Calculations on the antipolar Pbca phase of Hf0.5Zr0.5O2 with Y substituted on 12.5% of the cation sites and 3.12% of the O sites vacant for charge compensation (in-plane cell vectors of the polar phase's (001) plane scaled by -2% biaxial strain, own orientation of lowest energy, one special quasi-random Hf14Zr14Y4O62 cell) with r²SCAN+rVV10 (remark: not checked against measurements) yield a smallest of the three pseudocubic lattice parameters of 4.977 Å, an intermediate pseudo-cubic cell parameter of 5.150 Å and a max(apc, bpc, cpc) of 5.287 Å. Calculations on the antipolar Pbca phase of HfO2 with Gd substituted on 6.25% of the cation sites and 1.56% of the O sites vacant for charge compensation (in-plane cell vectors of the polar phase's (111) plane scaled by 0% biaxial strain, own orientation of lowest energy, one special quasi-random Hf30Gd2O63 cell) with LDA (remark: not checked against measurements) yield a smallest of the three pseudocubic lattice parameters of 5.001 Å, an intermediate pseudo-cubic cell parameter of 5.028 Å and a max(apc, bpc, cpc) of 5.183 Å. Calculations on Pca2₁ ZrO2 with an uncompensated oxygen-vacancy concentration of 1.56% of the O sublattice (in its most stable orientation for a coherent match to the (001) plane of the polar polymorph under -2% biaxial strain, Zr32O63 supercell) with LDA (remark: not checked against measurements) yield a smallest of the three pseudocubic lattice parameters of 4.916 Å, an intermediate pseudo-cubic cell parameter of 5.108 Å and a max(apc, bpc, cpc) of 5.228 Å. Calculations on antipolar orthorhombic (Pbca) ZrO2 with Sc on 12.5% of the cation sites and W on 6.25% of the cation sites (stress-free, one quasi-random Zr26Sc4W2O64 cell) with r²SCAN+rVV10 (remark: not checked against measurements) yield a smallest of the three pseudocubic lattice parameters of 5.012 Å, an intermediate pseudo-cubic cell parameter of 5.066 Å and a max(apc, bpc, cpc) of 5.239 Å. With LDA, we obtain for polar orthorhombic (Pca21) ZrO2 with La on 6.25% of the cation sites and compensating vacancies on 1.56% of the O sites (clamped to the polar phase's (111) plane at +2% biaxial strain, in its own lowest orientation, one quasi-random Zr30La2O63 cell) (remark: not checked against measurements) a smallest of the three pseudocubic lattice parameters of 5.082 Å, an intermediate pseudo-cubic cell parameter of 5.108 Å and a max(apc, bpc, cpc) of 5.276 Å. With LDA, we obtain for antipolar orthorhombic (Pbca) ZrO2 co-doped with 3.12 cat.% Al and 3.12 cat.% V (no applied stress, one SQS realization with cell contents Zr30AlVO64) (remark: not checked against measurements) a smallest of the three pseudocubic lattice parameters of 4.967 Å, an intermediate pseudo-cubic cell parameter of 5.012 Å and a max(apc, bpc, cpc) of 5.183 Å. Calculations on Hf0.5Zr0.5O2:Sr (Pca2₁, 6.25% cation-site substitution, 3.12% of O sites vacant for charge balance) (in-plane cell vectors of the polar phase's (001) plane scaled by +2% biaxial strain, own orientation of lowest energy, one special quasi-random Hf15Zr15Sr2O62 cell) with PBEsol (remark: not checked against measurements) yield a smallest of the three pseudocubic lattice parameters of 4.991 Å, an intermediate pseudo-cubic cell parameter of 5.141 Å and a max(apc, bpc, cpc) of 5.371 Å. Calculations on HfO2:Y (Pca2₁, 12.5% cation-site substitution, 3.12% of O sites vacant for charge balance) (in-plane cell vectors of the polar phase's (111) plane scaled by 0% biaxial strain, own orientation of lowest energy, one special quasi-random Hf28Y4O62 cell) with r2SCAN (remark: not checked against measurements) yield a smallest of the three pseudocubic lattice parameters of 5.078 Å, an intermediate pseudo-cubic cell parameter of 5.127 Å and a max(apc, bpc, cpc) of 5.252 Å. Calculations on polar orthorhombic (Pca21) HfO2 with Y on 6.25% of the cation sites and compensating vacancies on 1.56% of the O sites (clamped to the polar phase's (001) plane at 0% biaxial strain, in its own lowest orientation, one quasi-random Hf30Y2O63 cell) with r²SCAN+rVV10 (remark: not checked against measurements) yield a smallest of the three pseudocubic lattice parameters of 5.034 Å, an intermediate pseudo-cubic cell parameter of 5.073 Å and a max(apc, bpc, cpc) of 5.245 Å. With PBEsol, we obtain for t-phase Hf0.5Zr0.5O2 (P42/nmc) anion-doped with S on 1.56% of the anion sublattice (no applied stress, one SQS realization with cell contents Hf16Zr16O63S) (remark: not checked against measurements; the tetragonal cell is distorted, and is tetragonal only on average; the atoms moved further after the cell was relaxed, which leaves some stress) a smallest of the three pseudocubic lattice parameters of 5.086 Å, an intermediate pseudo-cubic cell parameter of 5.090 Å and a max(apc, bpc, cpc) of 5.224 Å. With PBEsol, we obtain for polar orthorhombic (Pca21) ZrO2 with Sn on 6.25% of the cation sites (clamped to the polar phase's (111) plane at +2% biaxial strain, in its own lowest orientation, one quasi-random Zr30Sn2O64 cell) (remark: not checked against measurements) a smallest of the three pseudocubic lattice parameters of 5.084 Å, an intermediate pseudo-cubic cell parameter of 5.101 Å and a max(apc, bpc, cpc) of 5.322 Å. Calculations on La/H co-doped Hf0.5Zr0.5O2 (antipolar o-phase, Pbca, 6.25% La on cation sites, 3.12% H on anion sites) (no applied stress, one SQS realization with cell contents Hf15Zr15La2O62H2) with r2SCAN (remark: not checked against measurements) yield a smallest of the three pseudocubic lattice parameters of 5.059 Å, an intermediate pseudo-cubic cell parameter of 5.117 Å and a max(apc, bpc, cpc) of 5.273 Å. Calculations on Hf0.5Zr0.5O2 in the antipolar orthorhombic Pbca structure with a non-compensated O vacancy content of 3.12% (per O site) (in-plane cell vectors of the polar phase's (111) plane scaled by +2% biaxial strain, own orientation of lowest energy, one special quasi-random Hf16Zr16O62 cell) with PBEsol (remark: not checked against measurements) yield a smallest of the three pseudocubic lattice parameters of 5.065 Å, an intermediate pseudo-cubic cell parameter of 5.075 Å and a max(apc, bpc, cpc) of 5.276 Å. Calculations on Tb-doped monoclinic Hf0.5Zr0.5O2 (P21/c) with Tb on 18.8% of cation sites and charge-compensating vacancies on 4.69% of O sites (no applied stress, one SQS realization with cell contents Hf13Zr13Tb6O61) with LDA (remark: not checked against measurements) yield a smallest of the three pseudocubic lattice parameters of 5.147 Å, an intermediate pseudo-cubic cell parameter of 5.179 Å and a max(apc, bpc, cpc) of 5.277 Å. Calculations on tetragonal (P42/nmc) ZrO2 with Sc on 3.12% of the cation sites and H on 1.56% of the anion sites (stress-free, one quasi-random Zr31ScO63H cell) with PBEsol (remark: not checked against measurements) yield a smallest of the three pseudocubic lattice parameters of 5.066 Å, an intermediate pseudo-cubic cell parameter of 5.066 Å and a max(apc, bpc, cpc) of 5.170 Å. With r²SCAN+rVV10, we obtain for antipolar orthorhombic (Pbca) Hf0.5Zr0.5O2 with Er on 6.25% of the cation sites and compensating vacancies on 1.56% of the O sites (clamped to the polar phase's (001) plane at -2% biaxial strain, in its own lowest orientation, one quasi-random Hf15Zr15Er2O63 cell) (remark: not checked against measurements) a smallest of the three pseudocubic lattice parameters of 4.953 Å, an intermediate pseudo-cubic cell parameter of 5.155 Å and a max(apc, bpc, cpc) of 5.261 Å. With LDA, we obtain for monoclinic (P21/c) ZrO2 with Sr on 6.25% of the cation sites and Ta on 12.5% of the cation sites (stress-free, one quasi-random Zr26Ta4Sr2O64 cell) (remark: not checked against measurements) a smallest of the three pseudocubic lattice parameters of 5.100 Å, an intermediate pseudo-cubic cell parameter of 5.190 Å and a max(apc, bpc, cpc) of 5.233 Å. With r²SCAN+rVV10, we obtain for the tetragonal (P42/nmc) phase of ZrO2 with cation-site V on 6.25% of cation sites and anion-site N on 3.12% of anion sites (no applied stress, one SQS realization with cell contents Zr30V2O62N2) (remark: not checked against measurements) a smallest of the three pseudocubic lattice parameters of 5.074 Å, an intermediate pseudo-cubic cell parameter of 5.077 Å and a max(apc, bpc, cpc) of 5.215 Å. Calculations on Si/Sn co-doped orthorhombic Pbcn HfO2 with 3.12% Si and 3.12% Sn on the cation sites (no applied stress, one SQS realization with cell contents Hf30SiSnO64) with r2SCAN (remark: not checked against measurements) yield a smallest of the three pseudocubic lattice parameters of 4.883 Å, an intermediate pseudo-cubic cell parameter of 5.192 Å and a max(apc, bpc, cpc) of 5.708 Å. With r²SCAN+rVV10, we obtain for Ce-doped antipolar orthorhombic Pbca HfO2 with 12.5% of the cation sites occupied by Ce (in-plane cell vectors of the polar phase's (001) plane scaled by -2% biaxial strain, own orientation of lowest energy, one special quasi-random Hf28Ce4O64 cell) (remark: not checked against measurements) a smallest of the three pseudocubic lattice parameters of 4.971 Å, an intermediate pseudo-cubic cell parameter of 5.167 Å and a max(apc, bpc, cpc) of 5.273 Å. With PBEsol, we obtain for antipolar orthorhombic (Pbca) Hf0.5Zr0.5O2 co-doped with 12.5 cat.% Al and 6.25 cat.% W (no applied stress, one SQS realization with cell contents Hf13Zr13Al4W2O64) (remark: not checked against measurements) a smallest of the three pseudocubic lattice parameters of 4.959 Å, an intermediate pseudo-cubic cell parameter of 5.014 Å and a max(apc, bpc, cpc) of 5.182 Å. Calculations on monoclinic (P21/c) ZrO2 with Al on 12.5% of the cation sites and compensating vacancies on 3.12% of the O sites (clamped to the polar phase's (001) plane at 0% biaxial strain, in its own lowest orientation, one quasi-random Zr28Al4O62 cell) with r²SCAN+rVV10 (remark: not checked against measurements) yield a smallest of the three pseudocubic lattice parameters of 5.015 Å, an intermediate pseudo-cubic cell parameter of 5.229 Å and a max(apc, bpc, cpc) of 5.277 Å. Calculations on tetragonal P42/nmc Hf0.75Zr0.25O2 with Ca substituting 6.25% of the cation sites and charge-compensating vacancies on 3.12% of the O sites (no applied stress, one SQS realization with cell contents Hf23Zr7Ca2O62) with HSE06 (remark: not checked against measurements; the tetragonal cell is distorted, and is tetragonal only on average) yield a smallest of the three pseudocubic lattice parameters of 5.098 Å, an intermediate pseudo-cubic cell parameter of 5.105 Å and a max(apc, bpc, cpc) of 5.155 Å. Calculations on polar orthorhombic (Pca21) HfO2 with uncompensated vacancies on 3.12% of the O sites (clamped to the polar phase's (111) plane at +2% biaxial strain, in its own lowest orientation, Hf32O62 cell) with LDA (remark: not checked against measurements) yield a smallest of the three pseudocubic lattice parameters of 5.010 Å, an intermediate pseudo-cubic cell parameter of 5.018 Å and a max(apc, bpc, cpc) of 5.226 Å. With HSE06, we obtain for tetragonal (P42/nmc) ZrO2 co-doped with 6.25 at.% Mg and 6.25 at.% Mo (cation basis) (no applied stress, one SQS realization with cell contents Zr28Mg2Mo2O64) (remark: not checked against measurements; the tetragonal cell is distorted, and is tetragonal only on average) a smallest of the three pseudocubic lattice parameters of 5.076 Å, an intermediate pseudo-cubic cell parameter of 5.097 Å and a max(apc, bpc, cpc) of 5.206 Å. Calculations on monoclinic P21/c ZrO2 co-doped with La (12.5%) and Mo (6.25%) on the cation sublattice (no applied stress, one SQS realization with cell contents Zr26La4Mo2O64) with LDA (remark: not checked against measurements; the monoclinic phase is strongly distorted) yield a smallest of the three pseudocubic lattice parameters of 5.138 Å, an intermediate pseudo-cubic cell parameter of 5.171 Å and a max(apc, bpc, cpc) of 5.380 Å. With r2SCAN, we obtain for the antipolar Pbca phase of Hf0.5Zr0.5O2 with Ba substituted on 3.12% of the cation sites and 1.56% of the O sites vacant for charge compensation (in-plane cell vectors of the polar phase's (111) plane scaled by -3% biaxial strain, own orientation of lowest energy, one special quasi-random Zr16Hf15BaO63 cell) (remark: not checked against measurements) a smallest of the three pseudocubic lattice parameters of 4.985 Å, an intermediate pseudo-cubic cell parameter of 5.068 Å and a max(apc, bpc, cpc) of 5.214 Å. Calculations on antipolar orthorhombic (Pbca) Hf0.5Zr0.5O2 co-doped with 6.25 cat.% Sc and 6.25 cat.% P (no applied stress, one SQS realization with cell contents Hf14Zr14Sc2P2O64) with PBEsol (remark: not checked against measurements) yield a smallest of the three pseudocubic lattice parameters of 5.029 Å, an intermediate pseudo-cubic cell parameter of 5.077 Å and a max(apc, bpc, cpc) of 5.203 Å. Calculations on Hf0.5Zr0.5O2 with the antipolar Pbca structure (in-plane cell vectors of the polar phase's (101) plane scaled by +3% biaxial strain, own orientation of lowest energy, one special quasi-random Hf16Zr16O64 cell) with r2SCAN (remark: not checked against measurements) yield a smallest of the three pseudocubic lattice parameters of 5.119 Å, an intermediate pseudo-cubic cell parameter of 5.168 Å and a max(apc, bpc, cpc) of 5.202 Å. With LDA, we obtain for monoclinic P21/c Hf0.5Zr0.5O2 co-doped with Al (6.25%) and P (6.25%) on the cation sublattice (no applied stress, one SQS realization with cell contents Hf14Zr14Al2P2O64) (remark: not checked against measurements; a more distorted form of the stress-free monoclinic phase is lower) a smallest of the three pseudocubic lattice parameters of 5.091 Å, an intermediate pseudo-cubic cell parameter of 5.101 Å and a max(apc, bpc, cpc) of 5.263 Å. With r2SCAN, we obtain for monoclinic P21/c ZrO2 co-doped with Ge (3.12%) and Ce (3.12%) on the cation sublattice (no applied stress, one SQS realization with cell contents Zr30GeCeO64) (remark: not checked against measurements) a smallest of the three pseudocubic lattice parameters of 5.163 Å, an intermediate pseudo-cubic cell parameter of 5.194 Å and a max(apc, bpc, cpc) of 5.372 Å. With r²SCAN+rVV10, we obtain for ZrO2:Ga (Pca2₁, 12.5% cation-site substitution, 3.12% of O sites vacant for charge balance) (in-plane cell vectors of the polar phase's (111) plane scaled by +2% biaxial strain, own orientation of lowest energy, one special quasi-random Zr28Ga4O62 cell) (remark: not checked against measurements; the best-oriented polar phase is strongly distorted) a smallest of the three pseudocubic lattice parameters of 5.063 Å, an intermediate pseudo-cubic cell parameter of 5.128 Å and a max(apc, bpc, cpc) of 5.294 Å.